We ran MS-B86bl on tetragonal SrLiZnAs2 (I-4m2, tetragonal) and found that its density of states within about 0.2 eV of the Fermi level is 0.389 states/eV per atom.
When tetragonal CoPd2PtNi4 (P4/mmm, tetragonal) is calculated with rMS-RPBEl, the net moment is 0.74 μB per atom.
When tetragonal ordered In0.5Al0.5Se (I-42d, tetragonal) (pressurized to 2 GPa) is calculated with DFT-PBEsol, the hole mass (harmonic mean over directions) is 0.401 m_e.
We ran PET-OMAD-S (machine-learned potential) on a sheet of SnS2 (remark: without LO-TO splitting) and found that its top optical phonon is 351 cm⁻¹.
We ran DFT (r2SCAN) on Os2PO5 (I41/amd) and found that its volume is 11.7 Å³ per atom.
We ran PET-MAD-S 1.6 (machine-learned potential) on orthorhombic Li3SbTe4 (Cmmm, orthorhombic) and found that its lowest optical phonon at the zone centre (negative if imaginary) is 39.44 cm⁻¹.
We ran DFT (r2SCAN) on orthorhombic Hf2B3C (Imm2, orthorhombic) (-1% axial strain in the [010] direction) and found that its theoretical band gap is 0.00 eV.
We ran DFT (r2SCAN) on triclinic H3Se2 (P1, triclinic) (remark: doubtful) and found that its hole mass (harmonic mean over directions) is 2.747 m_e.